1. Cs2AgCuF6 (I4/mmm): r2SCAN meta-GGA minimum Cu–F interatomic distance 1.94 angstrom, minimum Ag–F interatomic distance 2.38 angstrom, minimum Cs–F interatomic distance 3.07 angstrom
2. BaSrCu3AmO7 (Pmm2): r2SCAN meta-GGA minimum Cu–O interatomic distance 1.84 angstrom, minimum Am–O interatomic distance 2.38 angstrom, minimum Sr–O interatomic distance 2.70 angstrom, minimum Ba–O interatomic distance 2.72 angstrom
3. W2PdPt8 (C2/m): r2SCAN meta-GGA minimum W–Pt interatomic distance 2.71 angstrom, nearest-neighbour spacing d(Pt–Pt) 2.73 angstrom, minimum Pd–Pt interatomic distance 2.79 angstrom
4. Sc3HfPt2 (Pmc21): r2SCAN meta-GGA minimum Hf–Pt interatomic distance 2.66 angstrom, minimum Sc–Pt interatomic distance 2.67 angstrom
5. Li2CaRuF8 (Cmmm): r2SCAN meta-GGA minimum Ru–F interatomic distance 1.87 angstrom, minimum Li–F interatomic distance 1.89 angstrom, minimum Ca–F interatomic distance 2.18 angstrom
6. Cs4MnF6 (R-3c): r2SCAN+U minimum Mn–F interatomic distance 2.15 angstrom, minimum Cs–F interatomic distance 2.89 angstrom
7. RbAgNiCl6 (P312): r2SCAN+U+rVV10 minimum Ni–Cl interatomic distance 2.40 angstrom, minimum Ag–Cl interatomic distance 2.50 angstrom, minimum Rb–Cl interatomic distance 3.23 angstrom
8. Sr2Rh5Zn12 (R-3m): r2SCAN meta-GGA nearest-neighbour spacing d(Rh–Rh) 2.53 angstrom, nearest-neighbour spacing d(Zn–Zn) 2.56 angstrom, minimum Rh–Zn interatomic distance 2.57 angstrom, minimum Sr–Rh interatomic distance 3.17 angstrom